First-principles data

Calculations on the theta-Al2O3 (100) surface (film 11.6 angstroms in thickness) with rev-vdW-DF2 yield an IP of 7.12 eV.
With DFT (LDA), we obtain for a freestanding sheet of ZrHf3S5Se3 (Pm) (1-layer-thick film) an IP of 6.09 eV.